Simulation summary

amorphous InGaZnO4, O atom (bonded to 2 In and 2 Ga; 3.66 Å from the defect) at an O vacancy holding one H (charge +1; as H on metal; the missing O was bonded to 3 In and 1 Ga; nearest metals In at 1.9 Å, In at 2.1 Å, Ga at 2.4 Å, In at 2.4 Å and Ga at 3.3 Å) / LAK on r²SCAN geometries (remark: such values missed their lab check; a learned potential made the glass; includes a lasting rearrangement of the glass) / C_Q(¹⁷O): -1.41 MHz